{"compound": "amorphous In-Ga-Zn oxide (In:Ga:Zn = 1:4:1)", "system": "In atom (bonded to 7 O; to 6 O without the defect; 2.78 Å from the defect) at interstitial H (charge +1; as a hydroxyl; nearest metals Zn at 2.4 Å, In at 2.7 Å, In at 2.8 Å, Zn at 2.9 Å and Ga at 3.2 Å)", "method": "DFT-r2SCAN", "remark": "not checked against measurements; a learned potential made the glass; without the cell's charged background, about 0.2 eV higher per unit of positive charge; with the core hole its sign may differ", "initial-state In 1s binding energy relative to the average for indium in the defect-free film [eV]": 0.38, "In 1s BE shift (initial state only, same atom, defective minus pristine) [eV]": 0.34}
{"compound": "amorphous In-Ga-Zn oxide (In:Ga:Zn = 3:2:1)", "system": "In atom (bonded to 5 O; 3.64 Å from the defect) at an O vacancy holding one H (charge +1; as H on metal; the missing O was bonded to 1 In, 1 Ga and 1 Zn; nearest metals Ga at 1.8 Å, Zn at 1.9 Å, In at 2.3 Å, Ga at 3.2 Å and Ga at 3.5 Å)", "method": "DFT-r2SCAN", "remark": "not checked against measurements; a learned potential made the glass; without the cell's charged background, about 0.2 eV higher per unit of positive charge; with the core hole its sign may differ", "initial-state In 1s binding energy relative to the average for indium in the defect-free film [eV]": 0.39, "In 1s BE shift (initial state only, same atom, defective minus pristine) [eV]": 0.31}
{"compound": "a-InGaZnO (In:Ga:Zn = 2:3:1)", "system": "In atom (bonded to 4 O; to 5 O without the defect; 2.44 Å from the defect) at an O vacancy holding one H (charge +1; as H on metal; the missing O was bonded to 2 In and 2 Ga; nearest metals Ga at 1.9 Å, Ga at 2.2 Å, In at 2.4 Å, In at 2.4 Å and Zn at 3.5 Å)", "method": "DFT-r2SCAN", "remark": "not checked against measurements; a learned potential made the glass; without the cell's charged background, about 0.2 eV higher per unit of positive charge; with the core hole its sign may differ", "initial-state In 1s binding energy relative to the average for indium in the defect-free film [eV]": 0.56, "In 1s BE shift (initial state only, same atom, defective minus pristine) [eV]": 0.48}
{"compound": "indium zinc oxide (amorphous, 5 In per 1 Zn)", "system": "In atom (with a share of the trapped electrons; neighbours O at 2.14, 2.25, 2.26 and 2.27 Å; nearest metal In at 3.03 Å; 3.35 Å from the defect) at interstitial H (charge -1; as a hydroxyl; nearest metals Zn at 2.5 Å, In at 2.6 Å, In at 2.6 Å, In at 2.7 Å and In at 3.1 Å)", "method": "DFT-r2SCAN", "remark": "not checked against measurements; a learned potential made the glass; it may ionize in a larger cell; metals trap two of the electrons, and in HSE06 such forms are almost never as stable as charge +1; includes a lasting rearrangement of the glass; without the cell's charged background, about 0.2 eV higher per unit of positive charge; with the core hole its sign may differ", "initial-state In 1s binding energy relative to the average for indium in the defect-free film [eV]": 0.47, "In 1s BE shift (initial state only, same atom, defective minus pristine) [eV]": 0.38}
{"compound": "amorphous In-Ga-Zn oxide (In:Ga:Zn = 2:1:1)", "system": "In atom (bonded to 5 O; 3.70 Å from the defect) at an O vacancy (charge +2; the missing O was bonded to 1 In and 2 Ga; nearest metals Ga at 1.7 Å, Ga at 2.2 Å, In at 2.3 Å, Zn at 3.1 Å and In at 3.3 Å)", "method": "DFT-r2SCAN", "remark": "not checked against measurements; a learned potential made the glass; includes a lasting rearrangement of the glass; without the cell's charged background, about 0.2 eV higher per unit of positive charge; with the core hole its sign may differ", "initial-state In 1s binding energy relative to the average for indium in the defect-free film [eV]": -0.14, "In 1s BE shift (initial state only, same atom, defective minus pristine) [eV]": 0.00}
{"compound": "indium gallium oxide (amorphous, 1 In per 5 Ga)", "system": "In atom (bonded to 5 O; 3.52 Å from the defect) at interstitial H (charge -1; as H on metal; nearest metals Ga at 1.5 Å, Ga at 2.7 Å, Ga at 2.9 Å, In at 3.2 Å and Ga at 3.3 Å)", "method": "DFT-r2SCAN", "remark": "not checked against measurements; a learned potential made the glass; usually not the lowest form at this charge; includes a lasting rearrangement of the glass; without the cell's charged background, about 0.2 eV higher per unit of positive charge; with the core hole its sign may differ", "initial-state In 1s binding energy relative to the average for indium in the defect-free film [eV]": -0.27, "In 1s BE shift (initial state only, same atom, defective minus pristine) [eV]": -0.05}
{"compound": "a-InGaZnO (In:Ga:Zn = 3:1:1)", "system": "In atom (bonded to 6 O; 3.62 Å from the defect) at an O vacancy holding one H (charge -1; as H on metal; the missing O was bonded to 4 In; nearest metals In at 2.1 Å, In at 2.1 Å, In at 2.5 Å, In at 2.6 Å and In at 2.8 Å)", "method": "DFT-r2SCAN", "remark": "not checked against measurements; a learned potential made the glass; it may ionize in a larger cell; metals trap two of the electrons, and in HSE06 such forms are almost never as stable as charge +1; without the cell's charged background, about 0.2 eV higher per unit of positive charge; with the core hole its sign may differ", "initial-state In 1s binding energy relative to the average for indium in the defect-free film [eV]": -0.44, "In 1s BE shift (initial state only, same atom, defective minus pristine) [eV]": -0.08}
{"compound": "indium gallium oxide (amorphous, 2 In per 1 Ga)", "system": "In atom (bonded to 6 O; 2.63 Å from the defect) at interstitial H (charge -1; as a hydroxyl; nearest metals In at 2.4 Å, Ga at 2.4 Å, In at 2.6 Å, In at 2.6 Å and In at 3.1 Å)", "method": "DFT-r2SCAN", "remark": "not checked against measurements; a learned potential made the glass; metals trap two of the electrons, and in HSE06 such forms are almost never as stable as charge +1; includes a lasting rearrangement of the glass; without the cell's charged background, about 0.2 eV higher per unit of positive charge; with the core hole its sign may differ", "initial-state In 1s binding energy relative to the average for indium in the defect-free film [eV]": -0.11, "In 1s BE shift (initial state only, same atom, defective minus pristine) [eV]": 0.18}
{"compound": "a-InGaZnO (In:Ga:Zn = 5:1:6)", "system": "In atom (bonded to 5 O; 3.51 Å from the defect) at an O vacancy holding one H (charge +1; as H on metal; the missing O was bonded to 3 In; nearest metals In at 2.1 Å, In at 2.3 Å, In at 2.5 Å, Zn at 3.4 Å and In at 3.5 Å)", "method": "DFT-r2SCAN", "remark": "not checked against measurements; a learned potential made the glass; without the cell's charged background, about 0.2 eV higher per unit of positive charge; with the core hole its sign may differ", "initial-state In 1s binding energy relative to the average for indium in the defect-free film [eV]": 0.21, "In 1s BE shift (initial state only, same atom, defective minus pristine) [eV]": 0.10}
{"compound": "amorphous In-Ga-Zn oxide (In:Ga:Zn = 1:1:4)", "system": "In atom (neighbours O at 2.10, 2.11, 2.16, 2.20, 2.40 and 2.48 Å; nearest metal Ga at 2.86 Å), defect-free, quenched sample 6", "method": "DFT-r2SCAN", "remark": "not checked against measurements; a learned potential made the glass", "initial-state In 1s binding energy relative to the average for indium in the defect-free film [eV]": -0.20}
{"compound": "In₂O₃ in the amorphous phase", "system": "In atom (neighbours O at 2.08, 2.19, 2.20, 2.24 and 2.29 Å; H at 1.90 Å; nearest metal In at 3.18 Å; 1.9 Å from the defect) at interstitial H (charge -1; as H on metal; nearest metals In at 1.9 Å, In at 2.0 Å, In at 2.9 Å, In at 3.3 Å and In at 3.4 Å)", "method": "DFT-r2SCAN", "remark": "not checked against measurements; a learned potential made the glass; the structure isn't a minimum in HSE06; usually not the lowest form at this charge; without the cell's charged background, about 0.2 eV higher per unit of positive charge; with the core hole its sign may differ", "initial-state In 1s binding energy relative to the average for indium in the defect-free film [eV]": -0.06, "In 1s BE shift (initial state only, same atom, defective minus pristine) [eV]": -0.33}
{"compound": "indium gallium oxide (amorphous, 3 In per 1 Ga)", "system": "In atom (bonded to 5 O; to 4 O without the defect; 3.88 Å from the defect) at an O vacancy holding two H (charge 0; as two H on metals; the missing O was bonded to 2 In and 2 Ga; nearest metals Ga at 1.8 Å, In at 2.3 Å, Ga at 2.5 Å, In at 2.6 Å and Ga at 3.5 Å)", "method": "DFT-r2SCAN", "remark": "not checked against measurements; a learned potential made the glass; with the core hole its sign may differ", "initial-state In 1s binding energy relative to the average for indium in the defect-free film [eV]": 0.20, "In 1s BE shift (initial state only, same atom, defective minus pristine) [eV]": 0.00}
{"compound": "indium zinc oxide (amorphous, 1 In per 1 Zn)", "system": "In atom (bonded to 5 O and 1 H; to 6 O without the defect; 2.31 Å from the defect) at an O vacancy holding two H (charge +2; as one H on metal and a hydroxyl; the missing O was bonded to 3 In and 1 Zn; nearest metals Zn at 1.8 Å, In at 2.2 Å, In at 2.3 Å, In at 2.8 Å and In at 3.0 Å)", "method": "DFT-r2SCAN", "remark": "not checked against measurements; a learned potential made the glass; without the cell's charged background, about 0.2 eV higher per unit of positive charge; with the core hole its sign may differ", "initial-state In 1s binding energy relative to the average for indium in the defect-free film [eV]": 0.48, "In 1s BE shift (initial state only, same atom, defective minus pristine) [eV]": 0.50}
{"compound": "indium zinc oxide (amorphous, 2 In per 1 Zn)", "system": "In atom (bonded to 6 O; 3.90 Å from the defect) at an O vacancy holding one H (charge -1; as H on metal; the missing O was bonded to 2 In and 2 Zn; nearest metals Zn at 2.1 Å, Zn at 2.2 Å, In at 2.5 Å, In at 2.5 Å and In at 3.2 Å)", "method": "DFT-r2SCAN", "remark": "not checked against measurements; a learned potential made the glass; the structure isn't a minimum in HSE06; it may ionize in a larger cell; metals trap two of the electrons, and in HSE06 such forms are almost never as stable as charge +1; includes a lasting rearrangement of the glass; without the cell's charged background, about 0.2 eV higher per unit of positive charge; with the core hole its sign may differ", "initial-state In 1s binding energy relative to the average for indium in the defect-free film [eV]": -0.26, "In 1s BE shift (initial state only, same atom, defective minus pristine) [eV]": 0.12}
{"compound": "amorphous In-Ga-Zn oxide (In:Ga:Zn = 1:1:2)", "system": "In atom (bonded to 6 O; 3.61 Å from the defect) at an O vacancy holding one H (charge -1; as H on metal; the missing O was bonded to 1 In, 1 Ga and 2 Zn; nearest metals In at 1.6 Å, Ga at 1.6 Å, Zn at 2.5 Å, Ga at 2.9 Å and Zn at 2.9 Å)", "method": "DFT-r2SCAN", "remark": "not checked against measurements; a learned potential made the glass; metals trap two of the electrons, and in HSE06 such forms are almost never as stable as charge +1; without the cell's charged background, about 0.2 eV higher per unit of positive charge; with the core hole its sign may differ", "initial-state In 1s binding energy relative to the average for indium in the defect-free film [eV]": -0.21, "In 1s BE shift (initial state only, same atom, defective minus pristine) [eV]": 0.01}
{"compound": "indium zinc oxide (amorphous, 1 In per 2 Zn)", "system": "In atom (bonded to 6 O; 2.83 Å from the defect) at interstitial H (charge -1; as a hydroxyl; nearest metals Zn at 2.3 Å, Zn at 2.5 Å, In at 2.6 Å, In at 2.6 Å and In at 2.8 Å)", "method": "DFT-r2SCAN", "remark": "not checked against measurements; a learned potential made the glass; it may ionize in a larger cell; metals trap two of the electrons, and in HSE06 such forms are almost never as stable as charge +1; includes a lasting rearrangement of the glass; without the cell's charged background, about 0.2 eV higher per unit of positive charge; with the core hole its sign may differ", "initial-state In 1s binding energy relative to the average for indium in the defect-free film [eV]": 0.05, "In 1s BE shift (initial state only, same atom, defective minus pristine) [eV]": 0.24}
{"compound": "a-InGaZnO (In:Ga:Zn = 4:1:1)", "system": "In atom (bonded to 6 O; 3.43 Å from the defect) at interstitial H (charge -1; as H on metal; nearest metals In at 1.8 Å, In at 3.1 Å, In at 3.4 Å, In at 3.5 Å and In at 3.5 Å)", "method": "DFT-r2SCAN", "remark": "not checked against measurements; a learned potential made the glass; usually not the lowest form at this charge; without the cell's charged background, about 0.2 eV higher per unit of positive charge; with the core hole its sign may differ", "initial-state In 1s binding energy relative to the average for indium in the defect-free film [eV]": -0.11, "In 1s BE shift (initial state only, same atom, defective minus pristine) [eV]": 0.02}
{"compound": "indium zinc oxide (amorphous, 1 In per 3 Zn)", "system": "In atom (bonded to 5 O; 2.84 Å from the defect) at interstitial H (charge +1; as a hydroxyl; nearest metals Zn at 2.3 Å, Zn at 2.5 Å, In at 2.8 Å, In at 2.8 Å and In at 3.0 Å)", "method": "DFT-r2SCAN", "remark": "not checked against measurements; a learned potential made the glass; includes a lasting rearrangement of the glass; without the cell's charged background, about 0.2 eV higher per unit of positive charge; with the core hole its sign may differ", "initial-state In 1s binding energy relative to the average for indium in the defect-free film [eV]": 0.00, "In 1s BE shift (initial state only, same atom, defective minus pristine) [eV]": 0.31}
{"compound": "a-InGaZnO (In:Ga:Zn = 4:2:3)", "system": "In atom (bonded to 6 O; 3.46 Å from the defect) at an O vacancy holding one H (charge -1; as H on metal; the missing O was bonded to 1 In, 1 Ga and 2 Zn; nearest metals Zn at 1.6 Å, Ga at 1.7 Å, Zn at 2.0 Å, In at 2.6 Å and Zn at 3.2 Å)", "method": "DFT-r2SCAN", "remark": "not checked against measurements; a learned potential made the glass; it may ionize in a larger cell; metals trap two of the electrons, and in HSE06 such forms are almost never as stable as charge +1; without the cell's charged background, about 0.2 eV higher per unit of positive charge; with the core hole its sign may differ", "initial-state In 1s binding energy relative to the average for indium in the defect-free film [eV]": 0.05, "In 1s BE shift (initial state only, same atom, defective minus pristine) [eV]": 0.12}
{"compound": "amorphous In-Ga oxide (In:Ga = 1:2)", "system": "In atom (bonded to 5 O; 3.16 Å from the defect) at interstitial H (charge -1; as H on metal; nearest metals Ga at 1.6 Å, Ga at 1.8 Å, Ga at 2.9 Å, Ga at 3.1 Å and In at 3.2 Å)", "method": "DFT-r2SCAN", "remark": "not checked against measurements; a learned potential made the glass; usually not the lowest form at this charge; includes a lasting rearrangement of the glass; without the cell's charged background, about 0.2 eV higher per unit of positive charge; with the core hole its sign may differ", "initial-state In 1s binding energy relative to the average for indium in the defect-free film [eV]": 0.43, "In 1s BE shift (initial state only, same atom, defective minus pristine) [eV]": -0.03}
{"compound": "indium zinc oxide (amorphous, 1 In per 5 Zn)", "system": "In atom (bonded to 5 O; 2.05 Å from the defect) at an O vacancy (charge +2; the missing O was bonded to 1 In and 2 Zn; nearest metals In at 2.1 Å, Zn at 2.3 Å, Zn at 2.4 Å, Zn at 3.1 Å and Zn at 3.1 Å)", "method": "DFT-r2SCAN", "remark": "not checked against measurements; a learned potential made the glass; without the cell's charged background, about 0.2 eV higher per unit of positive charge; with the core hole its sign may differ", "initial-state In 1s binding energy relative to the average for indium in the defect-free film [eV]": 0.25, "In 1s BE shift (initial state only, same atom, defective minus pristine) [eV]": 0.30}
{"compound": "amorphous In-Ga-Zn oxide (In:Ga:Zn = 10:1:1)", "system": "In atom (bonded to 6 O; 2.35 Å from the defect) at an O vacancy (charge +2; the missing O was bonded to 3 In and 1 Ga; nearest metals Ga at 2.0 Å, In at 2.3 Å, In at 2.4 Å, In at 2.9 Å and In at 3.5 Å)", "method": "DFT-r2SCAN", "remark": "not checked against measurements; a learned potential made the glass; includes a lasting rearrangement of the glass; without the cell's charged background, about 0.2 eV higher per unit of positive charge; with the core hole its sign may differ", "initial-state In 1s binding energy relative to the average for indium in the defect-free film [eV]": -0.35, "In 1s BE shift (initial state only, same atom, defective minus pristine) [eV]": -0.26}
{"compound": "amorphous InGaZnO4 of low density (4.75 g/cm³)", "system": "In atom (bonded to 5 O; 2.63 Å from the defect) at an O vacancy (charge +2; the missing O was bonded to 1 In, 1 Ga and 2 Zn; nearest metals Zn at 1.9 Å, Ga at 2.2 Å, In at 2.6 Å, Zn at 2.7 Å and Zn at 3.0 Å)", "method": "DFT-r2SCAN", "remark": "not checked against measurements; a learned potential made the glass; includes a lasting rearrangement of the glass; without the cell's charged background, about 0.2 eV higher per unit of positive charge; with the core hole its sign may differ", "initial-state In 1s binding energy relative to the average for indium in the defect-free film [eV]": 0.16, "In 1s BE shift (initial state only, same atom, defective minus pristine) [eV]": 0.04}